DFT results

Compound & Space group & Case & Method & ΔEf [eV/atom] \\
\hline
Pb4Zr3TiO12 & Cm & - & r2SCAN meta-GGA & -2.66 \\
Pb₀.₁₄₃Ge₀.₈₅₇Te & R3m, No. 160 & random alloy & r²SCAN+rVV10 & -0.09 \\
GeSe₀.₇₅S₀.₂₅ & Pnma, No. 62 & random alloy & r²SCAN+rVV10 & -0.23 \\
monoclinic SnTeSe₄ & P2/m, No. 10 & - & r²SCAN+rVV10 & -0.21 \\
triclinic C₂₂H₂₄Er₂O₁₆ & P-1, No. 2 & - & r²SCAN+rVV10 & -0.85 \\
Ba2NiReO6 & Fm-3m & - & r2SCAN meta-GGA & -2.31 \\
hexagonal Nb₄MnS₈ & P6₃/mmc, No. 194 & - & r2SCAN meta-GGA & -1.31 \\
MnCoGe₀.₇₅Si₀.₂₅ & Pnma, No. 62 & random alloy & r2SCAN meta-GGA & -0.28 \\
orthorhombic Al₆Fe & Cmcm, No. 63 & - & r2SCAN meta-GGA & -0.13 \\
pentlandite-type PdCo₈S₈ & - & - & r2SCAN meta-GGA & -0.43 \\
Ni0.746Pd0.254 & Fm-3m & random alloy & r2SCAN meta-GGA & 0.04 \\
V₁.₃₃₃Ti₃.₆₆₇Te₄ & I4/m, No. 87 & random alloy & r2SCAN meta-GGA & -0.72 \\
monoclinic Ni₃Ca₄C₅ & C2/m, No. 12 & - & r2SCAN meta-GGA & -0.26 \\
rhombohedral GaRuSr₂ & R3m, No. 160 & - & r²SCAN+rVV10 & -0.20 \\
Fe₁.₅Ni₁.₅Ge & Pm-3m, No. 221 & random alloy & r2SCAN meta-GGA & -0.11 \\
NiMgV₂O₇ & P2₁/c, No. 14 & random alloy & r²SCAN+U & -2.34 \\